zinc-blende gallium(III) arsenide, interstitial gold atom (Au_i), μ_tot(q = 0) = 1 μB, μ_tot(q = -1) = 0 μB, q = -1 in a metastable atomic configuration / DD-r²SCAN (remark: one charge is never the lowest (negative U); such barriers missed their lab check, and real ones can be far lower) / electron capture barrier E_b (classical, CCD, initial charge state q = 0) 0.01 eV / ΔE_b for e⁻ capture (Marcus), initial charge state 0 0.01 eV / hole capture barrier from Marcus theory (initial charge state -1) 0.40 eV
ordered Ga0.25Al0.75P in #215, iridium substituting for aluminum (IrAl), ordered alloy / HSE / PL FWHM (300 K, electron capture, initial charge +1) 0.25 eV
F adsorbed on clean Rh(111), coverage 16.1 nm⁻², reaction F(g) → F(surface), in-plane supercell area: 0.75 nm2 / RPBE//r²SCAN+rVV10 (remark: r2SCAN+rVV10 missed its lab check; a rebuilt layer, which a real surface needn't reach; r2SCAN+rVV10's magnetism here may be an artefact) / mean ΔE_rxn from zero up to this coverage -2.82 eV
diamond cubic Si in Fd-3m, In on Si's site next to interstitial Ni, in its lowest form at each charge / HSE / formation energy change ΔE_form at the VBM for defect charge +1 and a -1.5% hydrostatic change in cell volume 162 meV / formation energy change ΔE_form at the VBM for defect charge +1 and a +1.5% hydrostatic change in cell volume -156 meV / change in defect formation energy at -2% biaxial strain in the (001) plane, most favorable orientation, charge state +1, Fermi level at the VBM 174 meV / change in defect formation energy at +2% biaxial strain in the (001) plane, most favorable orientation, charge state +1, Fermi level at the VBM -201 meV / formation enthalpy change of the defect in charge state +1 with uniaxial loading along [110] to -1% strain, preferred orientation, Fermi energy at the valence-band edge 6 meV / formation enthalpy change of the defect in charge state +1 with uniaxial loading along [110] to +1% strain, preferred orientation, Fermi energy at the valence-band edge -68 meV